H_i in the interfacial region of GeO2 on Ge(001), 4.2 Å into the Ge from interface 1, bonded to 2 Ge at charge +1, bonded to 1 Ge at charge -1
functional: HISS
remark: one site in one model; shallow levels aren't counted; its rebonding leaves an atom further out short of a bond
stable charge state at the Ge VBM: 1 e
stable charge q with the Fermi energy at the bottom of the Ge conduction band: -1 e